Simulation summary

Within DD-PBE0 on HSE06 geometries, the point defect Rhᵢ in GaN (charge +1, spin 1, about C3v symmetry, nucleus: Ga with 4 N at 1.84 to 2.13 Å and 1 Rh at 2.30 Å, 2.3 Å from the atom with the most spin, mean of 3 alike) (remark: the isotropic part lacks core polarization) is found to have a Fermi contact term for ⁶⁹Ga of -36.0 MHz and a b(⁶⁹Ga) (axial hf term, A∥ = a + 2b) of 1.38 MHz. Be on Ga's site next to Mg on Ga's site in β-Ga2O3 (C2/m) (charge -1, spin 1/2, on the Ga site with 4 O at a mean 1.84 Å and the Ga site with 6 O at a mean 2.00 Å, about C1 symmetry, nucleus: Ga with 4 O at 1.81 to 1.91 Å, 1.91 Å from the atom with the most spin) was studied in r2SCAN on HSE06 geometries (remark: the isotropic part lacks core polarization; in a test radical the isotropic part was over 25% off the all-electron value), where its Fermi contact term for ⁶⁹Ga equals -80.8 MHz and its b(⁶⁹Ga) (axial hf term, A∥ = a + 2b) equals -1.52 MHz. Si on Ga's site next to a vacancy of As in zinc-blende GaAs (F-43m) (charge +1, spin 1/2, about Cs symmetry, nucleus: Ga with 4 As at 2.44 to 2.49 Å, 4.04 Å from the atom with the most spin) was studied in PBEsol on HSE06 geometries (remark: this charge is never the stable one; the isotropic part lacks core polarization), where its Fermi contact term for ⁶⁹Ga equals 74.4 MHz and its b(⁶⁹Ga) (axial hf term, A∥ = a + 2b) equals 7.07 MHz. The point defect Pd_Ga in GaP (charge 0, spin 3/2, about Td symmetry, nucleus: Ga with 4 P at 2.36 Å, 6.67 Å from the atom with the most spin, mean of 12 alike) was studied in r2SCAN on HSE06 geometries (remark: the ground state is unsure; the isotropic part lacks core polarization; in a test radical the isotropic part was over 25% off the all-electron value), where its Fermi contact term for ⁶⁹Ga equals -2.67 MHz and its b(⁶⁹Ga) (axial hf term, A∥ = a + 2b) equals -0.12 MHz.